We ran r2SCAN+rVV10 on the reaction N-H* + HfCl4 → N-HfCl3* + HCl at a full inhibitor layer of butanoic acid (bound by nPrCOOH + NH2* → C4H7O2* + NH3; 4.3 per nm²), less one molecule per cell, on a-Si3N4 slab terminated by NH2 (4.3 nm⁻²) and NH (4.3 nm⁻²) (1.16 nm² cell) (remark: one patch of a glass that a learned potential made; the slab has a lower form) and found that its reacting Hf-N distance at the transition state is 2.10 Å, its smaller reactive N-H separation at the transition state is 1.36 Å, its longer reacting N-H distance at the transition state is 4.92 Å, its reacting Hf-Cl distance at the transition state is 3.59 Å and its reacting H-Cl distance at the transition state is 1.55 Å.